MACE-MPA-0 (machine-learned potential) predicts that Ag₃Co (P6̄m2, No. 187) has a volume of 16.4 Å³/atom.